According to HSE, orthorhombic NbNi in Cmcm, No. 63 has a calculated band-gap energy of 0.00 eV.

According to AM05, cubic Au₄Pb₄Bi₃Sb in P-43m, No. 215 has a calculated band-gap energy of 0.00 eV.

At the GGA-PBEsol level, monoclinic Bi₄As₂Se₃O in Cm, No. 8 shows an enthalpy of formation of -0.32 eV per atom.

At the r2SCANh level, trigonal HgB₂C₈N₈ in P-3m1, No. 164 shows a calculated band-gap energy of 6.01 eV.